crystal & space group & case & method & remark & result \\
\hline
Mo(110), with half a layer of O in threefold hollows (2×1) & - & Cl atom (in BCl2; bonded to B) of reacted BCl3 (split into BCl2 (on Mo and O) and Cl (on Mo)), coverage 0.89 per nm² & PBEsol ΔSCF on r2SCAN+rVV10 geometries & not checked against measurements; other products may be lower & Cl 2p3/2 binding energy shift relative to Cl bonded to B in gas-phase BCl3 (work function of the adsorbate-free surface added) -1.46 eV \\
zinc-blende aluminium arsenide & - & iodine at the arsenic position (I(As)) & r2SCAN with HSE06 band edges & a charge may not be stable & ZPL energy for hole capture by the +1 charge state 1.64 eV; reorganization energy for hole capture by the q = +1 defect 0.57 eV; average phonon energy ⟨ħω⟩ for hole trapping at a defect of charge +1 25 meV; lower-bound Huang-Rhys factor for capture of a hole by the defect with charge +1 22.8; classical NMP hole-capture barrier (initial charge state +1) 0.50 eV; PL FWHM (300 K, hole capture, initial charge +1) 0.42 eV \\
indium gallium oxide (amorphous, 3 In per 1 Ga) & - & In atom (with a share of the trapped electrons; neighbours O at 2.10, 2.14 and 2.19 Å; nearest metal Ga at 2.64 Å; 2.02 Å from the defect) at an O vacancy (charge 0; the missing O was bonded to 1 In and 2 Ga; nearest metals Ga at 2.0 Å, In at 2.0 Å, Ga at 2.7 Å, Ga at 3.2 Å and In at 3.5 Å) & r2SCAN ΔSCF & not checked against measurements; a learned potential made the glass & In 3d BE shift vs. mean In BE of the defect-free film -0.51 eV \\
baddeleyite-type hafnium(IV) oxide & - & fluorine–fluorine defect pair (F(i)–F(O)), charge +1, spin 1/2, on the O site with 3 Hf at a mean 2.08 Å, about C1 symmetry, nucleus: Hf with 7 O at 2.06 to 2.20 Å, 2.16 Å from the atom with the most spin & PBEsol on HSE06 geometries & a lower, rearranged state exists; the isotropic part lacks core polarization & Hf-177 isotropic HFCC -16.7 MHz; b(¹⁷⁷Hf) in A∥ = a + 2b -0.62 MHz \\
tetragonal Sn5Na & P-42_1m & r2SCAN-optimized geometry & LAK & - & average carrier speed at the Fermi level 12.4 ×10⁵ m/s \\
O in place of one N atom in the top plane of the N-terminated ε-TaN(10-11) surface & - & - & RPBE on rescaled rev-vdW-DF2 geometries & the same calculation in rev-vdW-DF2 missed its lab check on pure metals & substitution energy (O taken from gaseous H2O minus H2, N returned to gaseous NH3 minus 3/2 H2) -0.79 eV; segregation energy ΔE_seg referenced to a like site 4.8 Å beneath the surface (negative values favour this site) -1.36 eV \\
gaseous MoO2ClI & - & name: chloroiododioxomolybdenum & B2GP-PLYP-D3(BJ)//ωB97X-D3(BJ) & not checked against measurements & vertical ionization potential 10.25 eV; adiabatic electron affinity 2.48 eV \\
tetragonal (P42/nmc) ZrO2 with Ce on 6.25% of the cation sites & - & clamped to the polar phase's (001) plane at -1% biaxial strain, in its own lowest orientation, one quasi-random Zr30Ce2O64 cell & r2SCAN+rVV10 & - & mean Z* of Ce 5.42 e; mean Z* of Zr 5.48 e; mean Z* of O -2.74 e \\
h-BN & P63/mmc & interstitial P & HSE06 & a lower state may be missing; the host's gap may be too narrow; this method missed its lab check & E(0/1-) - E_VBM 2.79 eV; E_CBM - E(0/1-) 2.72 eV; E(1-/2-) - E_VBM 4.91 eV; E_CBM - E(1-/2-) 0.60 eV \\
InGaZnO4 (amorphous, low density, 5.24 g/cm³) & - & O atom (bonded to 1 In and 2 Ga; 2.85 Å from the defect) at interstitial H (charge -1; as H on metal; nearest metals Ga at 1.6 Å, Zn at 2.4 Å, Zn at 2.4 Å, Zn at 2.8 Å and In at 3.0 Å) & r2SCAN & such values missed their lab check; a learned potential made the glass; usually not the lowest form at this charge & ¹⁷O C_Q 4.27 MHz; asymmetry ηQ of the quadrupole coupling tensor 0.27 \\
aqueous species In(NH3)5(H2O)³⁺ & - & S = 0 state in an octahedral environment & B3LYP-D4/C-PCM with no outer waters & - & highest vibrational wavenumber in the harmonic approximation 3812 cm⁻¹ \\
cyclo[CCHCHCHCHCH] adsorbed on Co(0001) & - & - & optB88-vdW//rev-vdW-DF2 & the same calculation in rev-vdW-DF2 missed its lab check & formation energy relative to CH4(g) and H2(g) 5.97 eV \\
amorphous Al2O3 with 7.2 OH per nm² & - & MoCl5 adsorbed on a full inhibitor layer of iodoethane (bound by EtI + H* → C2H5* + HI; 4.5 per nm²), 1.11 nm² cell & HSE06-D3(BJ)//r2SCAN+rVV10 & not checked against measurements; one patch of a glass that a learned potential made; the slab has a lower form & adsorption energy of the intact molecule, negative when bound -1.29 eV \\
gas-phase dissociative electron attachment e⁻ + Zr(OMe) → Zr⁻ + OCH3 & - & - & B2GP-PLYP-D3(BJ)//ωB97X-D3(BJ) & not checked against measurements; spin-contaminated; an atom's spin-orbit lowering may be too small & thermodynamic threshold (T = 0 K) 4.64 eV \\
splitting of chemisorbed CH3N(CH3)CH2CHNCH3 into adsorbed CH3N(CH3)CH2CNCH3 and a hydrogen adatom on Si-terminated CoSi2(111) & - & - & optB88-vdW//rev-vdW-DF2 & the same calculation in rev-vdW-DF2 missed its lab check & intrinsic activation energy of the surface step, from the adsorbed reactant 0.46 eV; transition-state energy referenced to the vapour-phase reactant -1.58 eV \\
Hf0.5Zr0.5O2 in the tetragonal P42/nmc structure with Y replacing 6.25% of the cations, charge-balanced by vacancies on 1.56% of the O sites & - & epitaxially strained to the (001) plane of the polar phase at +2% biaxial strain, in its own lowest-energy orientation, single Hf15Zr15Y2O63 SQS & r2SCAN+rVV10 & the tetragonal cell is distorted, and is tetragonal only on average & effective coordination number around O 3.3; average bond length of O 2.130 Å \\
uncovered (0001) face of ruthenium & - & surface Ru atom (bonded to H and 9 Ru, and to C of the adsorbate; 0.1 Å above the adsorbate-free surface's top heavy atom; one of 2 alike) beside reacted SiH3(NEt2) (split into C4H10NSi (on Ru) and 3 × H (on Ru)), coverage 0.99 × 10¹⁴ cm⁻² & r2SCAN on r2SCAN+rVV10 geometries & other products may be lower & atoms-in-molecules (AIM) charge on Ru in the ground state 0.18 e; atoms-in-molecules (AIM) charge on Ru with the core vacancy present and its charge counted -0.14 e \\
the aqueous equilibrium [Al(C4H4O6)(H2O)4]⁺ ⇌ [Al(C4H3O6)(H2O)3] + H2O + H⁺ & - & ligand, in any protonation state: L-tartrate & ωB97M-V/SMD//B3LYP-D4 with 12 explicit outer waters plus a DLPNO-CCSD(T) correction found without them & the same calculation in ωB97M-V/SMD missed its lab check; the method's mean absolute error on like measurements is 1.9 log units & acid dissociation exponent at 25 °C 3.0 \\
gas-phase dissociative electron attachment e⁻ + BH2(NHMe) → BH(NHMe)⁻ + H & - & - & r2SCAN-D4//ωB97X-D3(BJ) & not checked against measurements & thermodynamic threshold (T = 0 K) 4.49 eV \\
gas-phase reaction MoCl4 + H2 → MoHCl3 + HCl & - & - & CCSD(T)//PBE0-D3(BJ) & not checked against measurements; oxidative addition wasn't searched & enthalpy of activation at 298 K (one step, relative to separated reactants) 129.5 kJ/mol \\
diamond cubic elemental silicon & Fd-3m & silicon–antimony defect pair (Si(i)–Sb(Si)), charge 0, spin 1/2, about Cs symmetry, nucleus: Si with 3 Si at 2.30 to 2.34 Å and 1 Sb at 2.45 Å, part of the defect, 2.45 Å from the atom with the most spin & PBEsol on HSE06 geometries & the isotropic part lacks core polarization & isotropic ²⁹Si hyperfine parameter A_iso 4.23 MHz; ²⁹Si dipolar hyperfine coupling T (A∥ = a_iso + 2T) -0.95 MHz \\
the reaction Rh(CH3C(O)CHC(CH2)O)(acac)2* → Rh(acac)2* + CH3C(O)CHC(CH2)O* on Rh(111) precovered with 15.9 Si per nm² & - & 1.57 nm² cell, acac: acetylacetonate & RPBE//rev-vdW-DF2 & the saddle has no imaginary mode on a rigid slab; the saddle is mainly another motion than the bond's breaking & intrinsic activation energy of the surface step, from the adsorbed reactant 0.07 eV; reverse Ea relative to isolated adsorbed products 2.12 eV \\
dried amorphous SiO2 substrate with exposed, strained silicon sites and 1.4 × 10¹⁴ free OH groups per cm² & - & surface Si atom (bonded to 3 O, and to Cl of the adsorbate; 1.5 Å below the adsorbate-free surface's top heavy atom) beside reacted SiCl4 (split into Cl3Si (on O) and Cl (on Si)), coverage 0.69 × 10¹⁴ cm⁻² & r2SCAN+rVV10 & one small patch, and a learned potential made the glass; the surface is metastable, as it has a lower form; other products may be lower & minimum bond distance r_min(Si–O) 1.61 Å; maximum Si–O bond length 1.62 Å; Si–Cl bond length to the adsorbate 2.03 Å \\
non-polar orthorhombic (Pbcn) Hf0.5Zr0.5O2 with Nb on 12.5% of the cation sites and N on 6.25% of the anion sites & - & stress-free, one quasi-random Hf14Zr14Nb4O60N4 cell & PBEsol & not checked against measurements & computed bandgap (counting any defect levels) 3.2 eV \\
near-interface N dangling bond back-bonded to three Ga for SiO2 on polar GaN faces & - & in the GaN, 1.1 Å away from interface 2 with SiO2, nitrogen face (000-1) & HSE06 & one site in one model; this method failed its lab check on Si and SiC & thermodynamic charge-state transition energy (0/-1) from the valence band top of GaN 1.71 eV \\
a-InGaZnO (In:Ga:Zn = 1:3:2) & - & O atom (bonded to 1 In and 2 Ga; 3.30 Å from the defect) at an O vacancy holding one H (charge +1; as H on metal; the missing O was bonded to 2 In, 1 Ga and 1 Zn; nearest metals Ga at 1.7 Å, In at 2.1 Å, In at 2.6 Å, Zn at 2.6 Å and Ga at 3.7 Å) & r2SCAN & not checked against measurements; a learned potential made the glass; without the cell's charged background, about 0.2 eV higher per unit of positive charge; with the core hole its sign may differ & initial-state O 1s core-level binding energy shift relative to the O average in the defect-free film -0.25 eV; initial-state O 1s core-level binding energy shift relative to the same atom in the defect-free structure 0.08 eV \\
Ta-doped β-Ga2O3 (C2/m, 8.33% of Ga sites substituted, 3.2×10²¹ cm⁻³) & - & r2SCAN cell dimensions of the dopant-free crystal, periodic neutral dopants on 6-coordinate sites with O ligands, spin-orbit effects excluded & TASK on r2SCAN geometries & the same calculation in HSE06 missed its lab check; dopant states pin the Fermi level, so the carrier count is an estimate & computed ΔEg on doping (host-like band edges) 0.138 eV \\
freestanding anatase (I41/amd) TiO2 (101) slab with 4 cation layers & - & (2×1) cell, 2 NH3(ads)/39 Å² on each side & r2SCAN+rVV10 & not checked against measurements; sensitive to the arrangement of H & abs. face-to-face vacuum-level offset 0.01 eV; IP − IP_bare (each from the bulk valence band edge and averaged over both faces) -3.01 eV \\
orthorhombic nickel monosilicide & Pnma & lithium at the nickel position (Li(Ni)), rich conditions defined by equilibrium with the elemental solids or by vacancy formation energies falling to zero, other intermetallic or compound phases disregarded & r2SCAN & not checked against measurements & dissolution energy of Li from bulk Li (Ni-rich) 1.77 eV; dissolution energy of Li from bulk Li (Si-rich) 0.82 eV \\
orthorhombic GeAsSe & Pnna & iodine at the selenium position (I(Se)) & r2SCAN+rVV10 with HSE06 band edges & this method missed its lab check & E(1+/1-) - E_VBM 1.56 eV; E_CBM - E(1+/1-) 0.71 eV \\
indium zinc oxide (amorphous, 1 In per 5 Zn) & - & Zn atom (bonded to 4 O at 1.95 to 2.07 Å), defect-free quenched configuration #1 & r2SCAN with semicore states & such values missed their lab check; a learned potential made the glass & ⁶⁷Zn C_Q 26.3 MHz \\
aqueous species Cu(C6H5O7)(OH)(H2O)²⁻ & - & distorted square pyramidal, doublet, ligand bound by 1 alcohol OH and 2 carboxyl O, protonated at coordinated alcohol O; ligand, in any protonation state: citrate & ωB97M-V/SMD//B3LYP-D4 with no outer waters & - & HOMO energy -9.422 eV; orbital energy of the possibly diffuse LUMO 0.152 eV; implicit solvation energy -802.2 kJ/mol; magnitude of the dipole moment with the center of mass as origin 9.37 D \\